a tetragonal NiRuGa2(111) slab (space group P4/mmm, #123) was studied in r2SCAN (remark: on (111), with the saddle 0.47 eV below the gas), where its H2S dissociation barrier starting from the gas-phase molecule at the r2SCAN level equals 0.00 eV.

Within r2SCAN, a cubic Zr4Pd2N(111) slab (space group Fd-3m, #227) is found to have an E_surf of 2.0 J m⁻².

Within r²SCAN+D4, monoclinic Nb2WSe2S4 (space group Cm, #8) is found to have a formation energy from the elements of -1.0 eV/atom.

Within PBEsol, orthorhombic Y3Cu4Si4 (space group Immm, #71) is found to have a rigidity modulus of 84 GPa and a modulus of elasticity of 205 GPa.

Within an optimally tuned hybrid with spin-orbit coupling, hexagonal Sr3Co(CN)3 (space group P63/m, #176) is found to have a calculated energy band gap of 1.9 eV.

Within the study of adsorption in HSE06+D4 (starting from r²SCAN+rVV10's structures), a sulvanite-type Cu3VTe4(100) slab is found to have a HSE06-D4 Ead of O of 1.29 eV, a HSE06-D4 Ead of S of 0.30 eV and a ΔE_O* − ΔE_S* at the HSE06-D4 level of 0.991 eV.

monoclinic Ca2MnIrO6 (space group P21/c, #14) was studied in r2SCAN, where its maximum magnetic moment on an individual atom equals 2.64 μB, its μ_0M_s equals 0.21 T, its unsigned degree of spin polarisation at EF equals 100 % and its energy of the lowest non-ferromagnetic order relative to the ferromagnetic state equals 23 meV per magnetic atom.

monoclinic Lu2Co2P2N (space group C2/m, #12) was studied in r2SCAN, where its volumetric mass density equals 9.46 g/cc, its energy above the lowest-energy combination of other phases equals 270 meV atom⁻¹, its cohesive energy per atom equals 5.28 eV/atom and its DOS(EF) equals 0.45 per eV per atom.